Computed values

| Crystal | Symmetry | Case | Functional | Remark | Result |
|---|---|---|---|---|---|
| erbium platinum silicide ErPt2Si2 | P4/nmm | - | r2SCAN | - | r.m.s. amplitude of thermal vibration of Er along the c-axis at T = 298 K 0.086 Å; rms displacement of Er perpendicular to c at 298 K 0.079 Å; r.m.s. amplitude of thermal vibration of Pt along the c-axis at T = 298 K 0.082 Å; rms displacement of Pt perpendicular to c at 298 K 0.078 Å; r.m.s. amplitude of thermal vibration of Si along the c-axis at T = 298 K 0.076 Å; rms displacement of Si perpendicular to c at 298 K 0.080 Å |
| barium yttrium indium sulfide Ba2YInS5 | Cmc21 | - | r2SCAN | signs depend on the cell's orientation | second-harmonic generation coefficient d31 -9.32 pm/V; second-harmonic generation coefficient d33 2.28 pm/V; second-harmonic generation coefficient d32 1.25 pm/V |
| Cd1 Ge1 In2 N4 | I-42m | - | r2SCAN + spin-orbit coupling | The undoped crystal's own electrons and holes change the coefficient by 10 μV/K or more up to 10¹⁹ per cm³ at 600 K and up to 10²⁰ at 900 K, and the second set's often at heavier doping and lower temperature too. Those values, of which some even have their sign reversed, hang on the gap, and on giving electrons and holes the same relaxation time. r2SCAN usually makes a gap too narrow. HSE06 gives these bands a gap of 1.16 eV | Seebeck coefficient S (undoped, DOS scattering, 300 K) -697 μV K⁻¹; Seebeck coefficient S (undoped, DOS scattering, 600 K) -285 μV K⁻¹; Seebeck coefficient S (undoped, DOS scattering, 900 K) -162 μV K⁻¹ |
| Ag1 O6 Sb1 W1 | P-31c | absolute temperature 600 K | r2SCAN | - | phonon frequency at 50% of cumulative κ_lat (grain size 100 nm) 61 1/cm; phonon frequency at 90% of cumulative κ_lat (grain size 100 nm) 275 1/cm |